Computed values

[DFT-PBEsol] lead strontium telluride Pb4SrTe5 [R-3m], (0001)-plane biaxial strain: +1.6%: calculated lowest direct bandgap = 0.877 eV
[DFT-r2SCAN] vanadium ruthenium titanium nitride VRu2TiN4 [P3m1]: density of states within about 0.2 eV of the Fermi energy = 0.356 states/eV per atom
[DFT-HSE06] SiGe4 [R-3m], +2% biaxial strain in the (11-20) plane: c-axis length = 49.69 Å, crystallographic density D_x = 4.609 g cm⁻³, mean NN distance = 2.446 Å, min. Si–1NN distance = 2.419 Å, maximum first-shell bond length around silicon = 2.452 Å
[r2SCAN+rVV10] molybdenum vanadium rhenium sulfide Mo2VReS8 [Imm2]: hole effective mass m_h* harmonically averaged over directions = 0.828 m0